First-principles data

Hf$_2$S$_3$Se [P3m1, no. 156] by PBE+D3(BJ) -> calculated band gap E$_g$ 0.54 eV
RhCu$_2$ [P-3m1, no. 164] by GGA-PBEsol -> heat of formation 0.04 eV/atom
In$_3$Ga [Cmmm, no. 65], at a pressure of 4 GPa by LDA -> V/N 21.6 Å³/atom
Sn$_2$Ge$_2$SSe$_2$Te [Pm, no. 6] by rev-vdW-DF2 (remark: doubtful) -> average electron effective mass 0.30 m₀
Mg$_2$Zn$_3$O$_5$ [Imm2, no. 44], +1.5% equibiaxial strain in (010) by rigid-ion Morse (force field) -> strain-induced change in total energy 3.510 meV atom⁻¹, average of the two in-plane principal stresses (tension taken as positive) 3.196 GPa
2H-SiC by PET-OMat-S (machine-learned potential) -> energy relative to the P3m1 phase 5.79 meV atom⁻¹
LiI [Fm-3m] by r²SCAN -> calculated minimum direct band gap 5.247 eV [measured: band gap 6.1 eV (NaCl structure)]
Hf$_5$GaSn$_3$ [P6$_3$/mcm, no. 193], uniaxial strain ∥ [1-100]: -1.5%, transverse dimensions constant by GGA-PBEsol -> nearest-neighbor distance averaged over all atoms 2.800 Å, shortest bond length from Sn to its first coordination sphere 2.896 Å, distance from Sn to its farthest first-shell neighbor 3.614 Å
CaHg2ZrS4 [Pc] by GGA-PBEsol -> density ρ 5.911 g cm⁻³, nearest-neighbor distance averaged over all atoms 2.543 Å, lattice parameter a 6.748 Å, b lattice parameter 8.137 Å, lattice parameter c 6.969 Å, angle β between the conventional lattice vectors a and c 104.0 deg
ScAlO3 [Cc] by MACE-MPA-0 (machine-learned potential) -> Voigt–Reuss–Hill shear modulus 43.76 GPa, E$_{Hill}$ 113.4 GPa [measured: ScAlO3 (perovskite, Pnma): shear modulus 140 GPa (isotropic aggregate)]
Sc2Y2AlN5 [R3m], +2.25% biaxial strain in the (0001) plane, other dimensions held by GGA-PBEsol -> strain-induced change in total energy 16.87 meV atom⁻¹, average of the two in-plane principal stresses (tension taken as positive) 9.896 GPa
WMoSe$_4$ [P-3m1, no. 164], +1.5% equibiaxial strain in (0001) by rev-vdW-DF2 -> out-of-plane strain normal to (0001) -0.694 %